Computed values

monoclinic La<sub>2</sub>Si<sub>2</sub>O<sub>7</sub> (011) (distorted by relaxation)/cubic Pd (110) was studied in r²SCAN+rVV10 (remark: this method missed its lab check), where its electronic permittivity of the film along the normal equals 3.26. cubic Nb<sub>3</sub>Ge (111)/rhombohedral YOF (0001) was studied in r²SCAN+rVV10, where its shortest distance across equals 2.21 Å and its interface dipole equals 0.81 eV. a Cu (001)/baddeleyite-structured HfO<sub>2</sub> (−111) stack was studied in r²SCAN+rVV10 (remark: this method failed a lab check: a work of adhesion's change between two substrates), where its work of separation equals 1.09 J/m², its work of adhesion (at most twice the metal's surface energy) equals 1.09 J/m² and its contact angle equals 117 degrees. In<sub>0.5</sub>Al<sub>0.5</sub>P on In<sub>0.5</sub>Ga<sub>0.5</sub>P(001) with Cu incorporated interstitially at the interface (1.55×10¹⁴ per cm²) was studied in HSE06, where its energy relative to the main interface site (as an interstitial, in the interior of In0.5Ga0.5P) equals 0.07 eV, its energy relative to the main interface site (as an interstitial, in the interface) equals 0.00 eV and its energy relative to the main interface site (as an interstitial, in the interior of In0.5Al0.5P) equals -0.01 eV. I4/mcm CuAl2(110) on Pbcm PbO(100) was studied in r²SCAN+rVV10 (remark: this method failed a lab check: work of separation), where its work of separation equals 0.64 J/m². Within HSE06+SOC, an In<sub>0.125</sub>Ga<sub>0.875</sub>N/Al<sub>0.4375</sub>Ga<sub>0.5625</sub>N heterostructure, (0001) orientation, at the in-plane lattice constant of GaN is found to have an electron barrier from the first layer into the second of 0.841 eV, a calculated first layer's gap of 2.746 eV and a calculated second layer's gap of 4.003 eV. I-42d CdSnAs2(110) on F-43m InP(110) was studied in r²SCAN+rVV10, where its work of separation equals 1.48 J/m², its shortest distance across equals 2.51 Å and its interface dipole equals -0.05 eV. a Pd (111)/ThO<sub>2</sub> (111) stack was studied in r²SCAN+rVV10, where its spacing equals 2.22 Å. cubic LiTl (100)/orthorhombic Cu<sub>2</sub>CdSiSe<sub>4</sub> (110) was studied in r²SCAN+rVV10, where its shortest distance across equals 2.59 Å and its interface dipole equals -1.01 eV. Within r²SCAN with HSE06 band edges, the CdTe (001)–Al interface (remark: this method failed a lab check: a barrier's change between two contacts on one III–V crystal; this method failed a lab check: a barrier's change between two nitrides or other such compounds on Si or Ge) is found to have an electron barrier of 0.11 eV and a hole barrier of 1.13 eV. Experimentally, Al on CdTe has a Schottky barrier for electrons of 0.76 eV (300 K, n-type; average where reported values spread) and a Schottky barrier for holes of 0.68 eV (interface Fermi level relative to valence-band maximum). Within r2SCAN, a crystalline Mo<sub>3</sub>Ni electrode on ZrO<sub>2</sub>, interfacial oxygen 2 nm⁻² (remark: a learned potential made the glass) is found to have a work function of the parted electrode of 4.704 eV and a unrelaxed work of separation of 2.697 J/m². Within r²SCAN+rVV10 with HSE06 band edges, a film of tetragonal AlInP<sub>2</sub> (001) [zincblende (100)] on tetragonal ZnSiAs<sub>2</sub> (100), lattice match 4 (remark: not checked against measurements) is found to have a valence offset (film less substrate) of -0.57 eV and a conduction offset (film less substrate) of -0.08 eV.